Simulation summary

compound & case & functional & remark & result \\
\hline
amorphous In-Ga oxide (In:Ga = 1:2) & O atom (bonded to 3 Ga at 1.83 to 2.00 Å), defect-free, quenched sample 3 & LAK on r2SCAN geometries & such values missed their lab check; a learned potential made the glass & quadrupole coupling C_Q of ¹⁷O 5.35 MHz \\
amorphous In-Ga-O with In:Ga = 1:5 & O atom (bonded to 2 In and 2 Ga at 1.91 to 2.36 Å), non-defective cell, melt-quench realization 4 & r2SCAN with semicore states & such values missed their lab check; a learned potential made the glass; the sign means little, as η is near 1 & quadrupole coupling C_Q of ¹⁷O -1.62 MHz \\
amorphous Ga-Zn-O with Ga:Zn = 1:1 & O atom (bonded to 4 Zn at 1.91 to 2.05 Å), non-defective cell, melt-quench realization 7 & LAK on r2SCAN geometries & such values missed their lab check; a learned potential made the glass & quadrupole coupling C_Q of ¹⁷O 2.22 MHz \\
amorphous In-Ga-Zn oxide (In:Ga:Zn = 3:2:1) & O atom (bonded to 1 In and 2 Ga; 3.01 Å from the defect) at an O vacancy (charge 0; the missing O was bonded to 1 In, 2 Ga and 1 Zn; nearest metals In at 1.6 Å, Ga at 1.6 Å, Ga at 2.7 Å, Zn at 3.1 Å and Ga at 3.2 Å) & HSE06 on r2SCAN geometries & such values missed their lab check; a learned potential made the glass; the structure isn't a minimum in HSE06 & quadrupole coupling C_Q of ¹⁷O -3.67 MHz \\
amorphous 1:4:1 indium-gallium-zinc oxide & O atom (bonded to 3 Ga and 1 Zn; to 3 Ga without the defect; 3.30 Å from the defect) at interstitial H (charge +1; as a hydroxyl; nearest metals Ga at 2.4 Å, Zn at 2.5 Å, Ga at 3.1 Å, Ga at 3.2 Å and Ga at 3.3 Å) & HSE06 on r2SCAN geometries & such values missed their lab check; a learned potential made the glass; includes a lasting rearrangement of the glass & quadrupole coupling C_Q of ¹⁷O 3.89 MHz \\
amorphous 1:3:2 indium-gallium-zinc oxide & O atom (bonded to 3 Ga at 1.83 to 2.00 Å), non-defective cell, melt-quench realization 6 & r2SCAN with semicore states & such values missed their lab check; a learned potential made the glass & quadrupole coupling C_Q of ¹⁷O 3.81 MHz \\
amorphous In-Ga-Zn oxide (In:Ga:Zn = 4:1:1) & O atom (bonded to 4 In at 2.09 to 2.15 Å), defect-free, quenched sample 7 & r2SCAN with semicore states & such values missed their lab check; a learned potential made the glass & quadrupole coupling C_Q of ¹⁷O 1.65 MHz \\
amorphous In-Zn-O with In:Zn = 2:1 & O atom (bonded to 2 In and 2 Zn; 3.92 Å from the defect) at two interstitial H from a split H2 (charge 0; as one H on metal and a hydroxyl; the metals nearest to either H are Zn at 1.8 Å, In at 2.0 Å, Zn at 2.5 Å, In at 2.6 Å and In at 2.6 Å) & HSE06 on r2SCAN geometries & such values missed their lab check; a learned potential made the glass & quadrupole coupling C_Q of ¹⁷O -3.70 MHz \\
amorphous 3:1:1 indium-gallium-zinc oxide & O atom (bonded to 2 In and 2 Zn at 1.94 to 2.12 Å), non-defective cell, melt-quench realization 8 & r2SCAN with semicore states & such values missed their lab check; a learned potential made the glass & quadrupole coupling C_Q of ¹⁷O -2.06 MHz \\
amorphous Ga-Zn-O with Ga:Zn = 1:2 & O atom (bonded to 4 Zn; 3.78 Å from the defect) at interstitial H (charge +1; as a hydroxyl; nearest metals Zn at 2.2 Å, Ga at 2.5 Å, Zn at 2.5 Å, Zn at 2.9 Å and Ga at 3.0 Å) & DFT (r2SCAN) & such values missed their lab check; a learned potential made the glass & quadrupole coupling C_Q of ¹⁷O 2.65 MHz; field-gradient asymmetry η 0.67 \\
amorphous 10:1:1 indium-gallium-zinc oxide & O atom (bonded to 2 In and 1 Ga; 2.66 Å from the defect) at an O vacancy (charge +2; the missing O was bonded to 2 In and 1 Ga; nearest metals Ga at 2.1 Å, In at 2.4 Å, In at 2.4 Å, Zn at 2.9 Å and In at 3.5 Å) & LAK on r2SCAN geometries & such values missed their lab check; a learned potential made the glass & quadrupole coupling C_Q of ¹⁷O 4.38 MHz \\
amorphous 1:3:6 indium-gallium-zinc oxide & O atom (neighbours Ga at 1.96 Å (which has 4 O), Ga at 1.98 Å (4 O), Zn at 1.98 Å (4 O), Zn at 2.24 Å (4 O); 2.81 Å from the defect) at an O vacancy (charge +2; the missing O was bonded to 2 Ga and 2 Zn; nearest metals Zn at 2.1 Å, Ga at 2.5 Å, Zn at 2.5 Å, Ga at 3.3 Å and Ga at 3.3 Å) & DFT (r2SCAN) & such values missed their lab check; a learned potential made the glass; includes a lasting rearrangement of the glass & quadrupole coupling C_Q of ¹⁷O 3.36 MHz; field-gradient asymmetry η 0.63 \\
amorphous InGaZnO$_4$ quenched at 3 K/ps & O atom (bonded to 1 In, 1 Ga and 2 Zn; 2.64 Å from the defect) at an O vacancy with one H 3.4 Å away (charge -1; as H on metal; the missing O was bonded to 2 Ga and 2 Zn; the metals nearest to the vacant site are Zn at 1.3 Å, Zn at 1.6 Å, Ga at 2.3 Å, In at 2.8 Å and Ga at 3.2 Å) & HSE06 on r2SCAN geometries & such values missed their lab check; a learned potential made the glass; it may ionize in a larger cell; metals trap two of the electrons, and in HSE06 such forms are almost never as stable as charge +1 & quadrupole coupling C_Q of ¹⁷O -3.11 MHz \\
amorphous In-Ga-O with In:Ga = 3:1 & O atom (bonded to 4 In; 3.29 Å from the defect) at an O vacancy (charge 0; the missing O was bonded to 4 In; nearest metals In at 1.5 Å, In at 2.2 Å, In at 2.2 Å, In at 2.5 Å and In at 3.7 Å) & HSE06 on r2SCAN geometries & such values missed their lab check; a learned potential made the glass & quadrupole coupling C_Q of ¹⁷O -2.22 MHz \\
amorphous 2:3:1 indium-gallium-zinc oxide & O atom (bonded to 1 In and 3 Ga at 1.88 to 2.30 Å), non-defective cell, melt-quench realization 5 & r2SCAN with semicore states & such values missed their lab check; a learned potential made the glass & quadrupole coupling C_Q of ¹⁷O -2.16 MHz \\
amorphous Ga-Zn-O with Ga:Zn = 5:1 & O atom (bonded to 3 Ga; to 3 Ga and 1 Zn without the defect; 3.82 Å from the defect) at interstitial H (charge +1; as a hydroxyl; nearest metals Ga at 2.3 Å, Zn at 2.4 Å, Zn at 2.8 Å, Ga at 3.0 Å and Ga at 3.3 Å) & HSE06 on r2SCAN geometries & such values missed their lab check; a learned potential made the glass & quadrupole coupling C_Q of ¹⁷O 4.66 MHz \\
amorphous In-Ga-O with In:Ga = 1:1 & O atom (bonded to 2 In and 1 Ga; 3.93 Å from the defect) at interstitial H (charge -1; as a hydroxyl; nearest metals In at 2.5 Å, In at 2.5 Å, In at 2.6 Å, In at 2.8 Å and Ga at 3.0 Å) & DFT (r2SCAN) & such values missed their lab check; a learned potential made the glass; metals trap two of the electrons, and in HSE06 such forms are almost never as stable as charge +1; includes a lasting rearrangement of the glass & quadrupole coupling C_Q of ¹⁷O 5.08 MHz; field-gradient asymmetry η 0.84 \\
amorphous In-Zn-O with In:Zn = 1:2 & O atom (bonded to 3 In and 1 Zn; 3.68 Å from the defect) at interstitial H (charge -1; as H on metal; nearest metals Zn at 1.7 Å, Zn at 2.0 Å, In at 2.0 Å, In at 2.8 Å and Zn at 3.3 Å) & HSE06 on r2SCAN geometries & such values missed their lab check; a learned potential made the glass; it may ionize in a larger cell; usually not the lowest form at this charge & quadrupole coupling C_Q of ¹⁷O -2.73 MHz \\
amorphous 5:1:6 indium-gallium-zinc oxide & O atom (bonded to 4 Zn; 3.39 Å from the defect) at an O vacancy holding one H (charge -1; as H on metal; the missing O was bonded to 1 In, 1 Ga and 2 Zn; nearest metals Ga at 1.5 Å, Zn at 1.9 Å, In at 2.0 Å, Zn at 2.7 Å and Zn at 2.8 Å) & HSE06 on r2SCAN geometries & such values missed their lab check; a learned potential made the glass; it may ionize in a larger cell; metals trap two of the electrons, and in HSE06 such forms are almost never as stable as charge +1; the sign means little, as η is near 1 & quadrupole coupling C_Q of ¹⁷O 2.28 MHz \\
amorphous 2:1:3 indium-gallium-zinc oxide & O atom (neighbours Ga at 1.89 Å (which has 5 O), Zn at 2.07 Å (4 O), In at 2.13 Å (5 O); 2.5 Å from the defect) at interstitial H (charge -1; as H on metal; nearest metals In at 1.8 Å, Ga at 1.9 Å, Zn at 2.5 Å, Zn at 3.2 Å and In at 3.3 Å) & HSE06 on r2SCAN geometries & such values missed their lab check; a learned potential made the glass; usually not the lowest form at this charge; includes a lasting rearrangement of the glass & quadrupole coupling C_Q of ¹⁷O 5.38 MHz; field-gradient asymmetry η 0.68 \\
amorphous Ga-Zn-O with Ga:Zn = 2:1 & O atom (bonded to 3 Ga at 1.86 to 1.92 Å), non-defective cell, melt-quench realization 5 & LAK on r2SCAN geometries & such values missed their lab check; a learned potential made the glass & quadrupole coupling C_Q of ¹⁷O 4.97 MHz \\
amorphous In-Ga oxide (In:Ga = 2:1) & O atom (bonded to 2 In and 1 Ga; 1.83 Å from the defect) at interstitial H (charge +1; as a hydroxyl; nearest metals In at 2.5 Å, In at 2.6 Å, Ga at 2.6 Å, In at 3.0 Å and In at 3.3 Å) & LAK on r2SCAN geometries & such values missed their lab check; a learned potential made the glass & quadrupole coupling C_Q of ¹⁷O -2.95 MHz \\
amorphous In-Zn oxide (In:Zn = 5:1) & O atom (bonded to 3 In at 2.04 to 2.07 Å), defect-free, quenched sample 3 & r2SCAN with semicore states & such values missed their lab check; a learned potential made the glass & quadrupole coupling C_Q of ¹⁷O 5.05 MHz \\
amorphous 1:1:4 indium-gallium-zinc oxide & O atom (bonded to 1 Ga and 2 Zn; 2.89 Å from the defect) at an O vacancy holding two H (charge +2; as one H on metal and a hydroxyl; the missing O was bonded to 1 In, 1 Ga and 2 Zn; nearest metals Ga at 1.9 Å, Zn at 2.0 Å, In at 2.6 Å, Ga at 3.3 Å and Zn at 3.5 Å) & DFT (r2SCAN) & such values missed their lab check; a learned potential made the glass; the structure isn't a minimum in HSE06 & quadrupole coupling C_Q of ¹⁷O 5.73 MHz; field-gradient asymmetry η 0.81 \\
amorphous Ga-Zn-O with Ga:Zn = 1:5 & O atom (neighbours Ga at 1.80 Å (which has 3 O), Zn at 2.06 Å (4 O), Zn at 2.11 Å (4 O), Zn at 2.16 Å (4 O); 2.41 Å from the defect) at an O vacancy (charge +2; the missing O was bonded to 2 Ga and 1 Zn; nearest metals Ga at 1.9 Å, Zn at 2.2 Å, Zn at 3.3 Å, Zn at 3.5 Å and Zn at 3.5 Å) & LAK on r2SCAN geometries & such values missed their lab check; a learned potential made the glass; includes a lasting rearrangement of the glass & quadrupole coupling C_Q of ¹⁷O 4.65 MHz; field-gradient asymmetry η 0.55 \\